Calculated properties

| crystal | space group | case | method | peak drift velocity vp of electrons [10⁷ cm/s] | field required for 90% of maximum electron velocity [kV/cm] | electron peak-velocity field [kV/cm] | drop in electron drift velocity from its peak to its value at twice the peak field [%] | electron vd (100 kV/cm) [10⁷ cm/s] | ensemble-averaged electron energy at a field strength of 100 kV/cm [eV] |
|---|---|---|---|---|---|---|---|---|---|
| Zn₃Al₂SeS₅ | R3, no. 146 | bands: hse06, direction: fastest, kelvin: 300, field: 100, length: 50 | ensemble Monte Carlo (on r²SCAN's valleys corrected by HSE06) | 1.49 | 63 | 84 | 30 | 1.44 | 0.263 |